First-principles data

PBEsol predicts that manganese thiochromite (P-1) (remark: doubtful: the gap is so narrow that the bands may be crossed or inverted) has a calculated electronic band gap of 0.07 eV.
HSE06 predicts that CsAuS (Cmcm) has a calculated electronic band gap of 2.79 eV.